First-principles data

rVV10 predicts that a substitutional selenium impurity at the tellurium site (site 2 of 2) in BiTe$_2$Br$_4$ [P$\bar{1}$, No. 2] (sublattice concentration 1/8) has an energy of substitution of 0.06 eV.